LDA run on Pb₂TeI₂ (R3̄m) finished: frequency of the lowest Γ-point optical mode (negative values denote imaginary frequencies) = 42.24 cm^-1
PBEsol run on AlZnMgCa (F4̄3m), at 4.5 GPa finished: frequency of the lowest Γ-point optical mode (negative values denote imaginary frequencies) = 135.9 cm^-1
PET-OMAD-S (machine-learned potential) run on NbTaSi2C4 (P3m1) finished: frequency of the lowest Γ-point optical mode (negative values denote imaginary frequencies) = 69.89 cm^-1
r²SCAN run on NaK2I3 (P-3m1) finished: frequency of the lowest Γ-point optical mode (negative values denote imaginary frequencies) = 42.72 cm^-1, ε_∞ (isotropic average) = 2.864, directionally averaged long-wavelength refractive index = 1.692, optical birefringence (extraordinary minus ordinary) = 0.002
PET-OMat-S (machine-learned potential) run on TiN (P6̄m2), on the lattice of MoN finished: frequency of the lowest Γ-point optical mode (negative values denote imaginary frequencies) = 419.7 cm^-1
r²SCAN run on TlMgO₆I (P312), at 8 GPa finished: frequency of the lowest Γ-point optical mode (negative values denote imaginary frequencies) = 88.71 cm^-1
PBEsol run on PbHgAg₂Se₂Te₂ (Fmm2) (remark: metallic, and in good metals electrons carry most of the heat; the lattice part leaves out scattering by electrons, so may be too high) finished: frequency of the lowest Γ-point optical mode (negative values denote imaginary frequencies) = 24.88 cm^-1, orientation-averaged phonon thermal conductivity at room temperature = 0.867 W/m·K, average κ_L at room temperature (isotopically pure) = 0.869 W/m·K
PBEsol run on BaPdO3 (C2/m) finished: frequency of the lowest Γ-point optical mode (negative values denote imaginary frequencies) = 53.89 cm^-1
MACE-MPA-0 (machine-learned potential) run on Ti6InSi (P-6m2) finished: frequency of the lowest Γ-point optical mode (negative values denote imaginary frequencies) = 98.55 cm^-1
HSEsol run on AgYSeS (P3m1) finished: frequency of the lowest Γ-point optical mode (negative values denote imaginary frequencies) = 14.97 cm^-1
SevenNet-0 (machine-learned potential) run on GaCu₂Ti (F4̄3m) finished: frequency of the lowest Γ-point optical mode (negative values denote imaginary frequencies) = 106.7 cm^-1
PET-OMAD-S (machine-learned potential) run on IrNaSe₂ (R3̄m) finished: frequency of the lowest Γ-point optical mode (negative values denote imaginary frequencies) = 108.1 cm^-1, orientation-averaged phonon thermal conductivity at room temperature = 3.602 W/m·K, lattice thermal conductivity perpendicular to the c axis at room temperature = 4.975 W/m·K, lattice thermal conductivity parallel to c (300 K) = 0.857 W/m·K, average κ_L at room temperature (isotopically pure) = 3.638 W/m·K
PBEsol run on ordered BeS₀.₅Se₀.₅ (I4̄2d) finished: frequency of the lowest Γ-point optical mode (negative values denote imaginary frequencies) = 156.7 cm^-1, ε_∞ (isotropic average) = 5.799, orientation-averaged phonon thermal conductivity at room temperature = 58.06 W/m·K, lattice thermal conductivity perpendicular to the c axis at room temperature = 56.59 W/m·K, lattice thermal conductivity parallel to c (300 K) = 60.99 W/m·K, average κ_L at room temperature (isotopically pure) = 74.77 W/m·K
PBEsol run on SiC (Pnnm), at 3 GPa finished: frequency of the lowest Γ-point optical mode (negative values denote imaginary frequencies) = 186.7 cm^-1, orientation-averaged phonon thermal conductivity at room temperature = 300.9 W/m·K, average κ_L at room temperature (isotopically pure) = 331.1 W/m·K; vs observed: SiC (hexagonal (4H/6H)) at ambient pressure: thermal conductivity 500 W/(m K)
r²SCAN run on RuCaO₄ (I4₁/a) finished: frequency of the lowest Γ-point optical mode (negative values denote imaginary frequencies) = 65.61 cm^-1
PBEsol run on ordered Fe₂Ga₀.₅Al₀.₅Sn (Pmmm) finished: frequency of the lowest Γ-point optical mode (negative values denote imaginary frequencies) = 88.91 cm^-1